scheelite-type calcium selenate (in the unit cell of CaMoO4) was studied in DFT-PBE, where its lowest ω_opt(Γ) (< 0 if imaginary) equals 132.7 cm^-1, its average high-frequency dielectric constant equals 3.271, its zero-frequency electronic refractive index (directional average) equals 1.809 and its linear birefringence (e-ray index minus o-ray index) equals -0.030. In2AgCu [P-6m2] was studied in DFT (LDA), where its DOS within ~0.2 eV of EF equals 0.322 states/eV per atom and its mean Fermi speed equals 10.07 10⁵ m/s.